HSE06 run on Cd2TeO in P-4m2 (remark: doubtful: it includes the strain energy of another functional's geometry) finished: alloy formation enthalpy from the F-43m parent compounds CdTe and CdO = 192.6 meV/atom